Computed values

Within transition-state theory on r2SCAN+rVV10 (no better than guessing on published processes), the initial uptake of MoCl5 after the inhibitor butylphosphonic acid (100 Pa; a layer with a one-molecule gap in each cell wherever it stays, which leaves SiOCH with none) on adsorbate-free Mo(110) against model SiOCH (methylated a-SiO2, 2.8 Si-bound CH3 and 1.4 OH per square nanometre) (precursor partial pressure 10 Pa) (remark: this method missed its lab check on sticking probabilities; first steps on ideal surfaces, not a film's selectivity; one patch of a glass that a learned potential made; the slab may have a lower form; this approach missed its lab check on selectivity) is found to have a log10 of the uptake rate on Mo(110) over that on SiOCH (250 °C) of 3.3.